Simulation summary

Within r2SCAN, an extra Ag atom in phosphosilicate glass with one P to eight Si (charge 0, mean over cells' lowest sites) (remark: the glass is a bond-switching model) is found to have a q_Bader(Ag) of 0.12 e and a net magnetic moment (spin) of 1 μB. Ag interstitial migration in rhodium silicide (Pnma) (cell setting with b < a < c) was studied in r2SCAN, where its net atomic charge of Ag from Bader analysis, lowest-energy state equals -0.05 e, its Ag magnetic moment in the lowest-energy configuration equals 0 μB, its ground-state relaxation volume equals 24.2 Å^3, its shortest Ag-Si distance in the lowest-energy state equals 2.48 Å and its shortest Ag-Rh distance in the lowest-energy state equals 2.72 Å. Ag replacing Mo (AgMo) in dimolybdenum carbide (Pbcn) was studied in r2SCAN, where its Ag Bader charge equals 0.05 e, its local magnetic moment on Ag equals 0 μB, its defect relaxation volume equals 2.7 Å^3, its minimum Ag-C distance equals 2.21 Å and its minimum Ag-Mo distance equals 2.84 Å. A surface Ag atom (bonded to 9 Ag, and to Ti of the adsorbate; 0.1 Å below the adsorbate-free surface's top heavy atom) beside the adsorbed product of the step TiCl4 → TiCl3* + Cl* on pristine Ag(111) (surface coverage 0.87 nm⁻²) was studied in r2SCAN on r2SCAN+rVV10 geometries (remark: the product may have lower forms), where its ground-state partial charge on Ag from Bader analysis equals -0.23 e and its atoms-in-molecules (AIM) charge on Ag with the core vacancy present and its charge counted equals 0.15 e. Within r2SCAN, an added Ag atom in hafnium nitride (Fm-3m) (on a N site, having kicked out the N atom) is found to have an Ag Bader charge of -1.11 e, a local magnetic moment on Ag of 0 μB, a defect relaxation volume of 27.6 Å^3, a minimum Ag-N distance of 2.03 Å and a minimum Ag-Hf distance of 2.44 Å. Within r2SCAN, an added Ag atom in Ti2CN (I41/amd) (ordered alloy, substituting for one C, which it kicked out) is found to have an Ag Bader charge of -0.59 e, a local magnetic moment on Ag of 0 μB, a defect relaxation volume of 25.1 Å^3, a minimum Ag-C distance of 2.24 Å and a minimum Ag-Ti distance of 2.39 Å. Within r2SCAN, vacancy-mediated Ag diffusion in niobium diboride (P6/mmm) (on the Nb sublattice, in a pair with one Nb vacancy) is found to have a net atomic charge of Ag from Bader analysis, lowest-energy state of 0.24 e, an Ag magnetic moment in the lowest-energy configuration of 0 μB, a ground-state relaxation volume of -0.6 Å^3, a shortest Ag-B distance in the lowest-energy state of 2.19 Å and a shortest Ag-Nb distance in the lowest-energy state of 2.85 Å. Within r2SCAN, a single interstitial Ag atom in a-TiO2 (in charge state +1, mean value across supercells) (remark: a learned potential made the glass) is found to have a Bader charge on the silver (Ag) atom before migration of 0.72 e, a N↑ − N↓ in the initial state of migration of 0.0 μB, a nearest-neighbour distance of Ag in the initial state of migration of 2.24 Å and a host strain energy at the start of the migration path of 0.32 eV.